formula, symmetry, system, theory, net moment [μB/atom]
CrHI, "P63/mmc, no. 194", -, PBE, 1.33
FeSn2, "Fmmm, no. 69", +2% uniaxial strain along [001], WC, 0.00